tetragonal sodium borohydride (space group #137) by HSE06 hybrid DFT → theoretical E_gap 7.54 eV
CdMnSe2 (space group R3m), (11-20) surface, 4.3 Å film by DFT (PBE) → mean nearest-neighbor separation 2.509 angstrom, slab thickness d between the centres of the outermost atoms 2.671 angstrom, shortest interatomic distance d_min 2.473 angstrom
Ge₃Si₃P₄As₂, Se_As (next to 2 Ge and 1 Si) in a sheet, 1 in every 6 substituted by DFT (PBEsol) (remark: doubtful) → vacuum work function 3.91 eV
orthorhombic lanthanum lutetium oxide, (001)-oriented surface, 5.8 Å thick by DFT (PBE) → surface formation energy 1.13 J/m^2
Sc₂In₃AlN₆, film with its surfaces parallel to the (010) planes, thickness: approx. 10 Å, indexing: ordered cell, substitution: P for outermost N by DFT-LDA → vacuum work function 4.85 eV
monoclinic KO₃Cl, (010)-oriented surface, 14.0 Å thick by DFT (PBEsol) → surface formation energy 0.18 J/m^2
BiSbTe2Se (space group R3m) by DFT-LDA → heat of formation -0.20 eV per atom
Mg₃Ag₂Te₄ (space group #215), Sb_Te, 1 in every 16 substituted by DFT (PBEsol) → substitutional energy 1.74 eV
niobium-tin (space group #221), (111)-oriented surface, 4.8 Å thick by DFT (PBEsol) → surface formation energy 1.81 J/m^2
SnCrTe₃, two-dimensional structure by DFT (PBE) → conduction-band effective mass 0.56 m_e
Hf₂TiSe₆ (space group #148), two-dimensional structure, 2-layer by PBE+D3(BJ) → vacuum work function 5.27 eV
ordered Ga₀.₅Al₀.₅P (space group #115), Pᵢ⁰, supercell of 32 atoms by r2SCAN meta-GGA → highest spin moment of any atom 0.132 μB